Computed values

[DFT-HSE06] bismuth aluminum telluride BiAlTe₃ (P2₁/m, no. 11), (001) slab, 21.4 Å thin film: surface energy γ = 0.29 J m⁻²
[DFT-r2SCAN] Co2PtNi4 (Imm2), (100) surface, 3.8 Å film: surface energy γ = 2.33 J m⁻²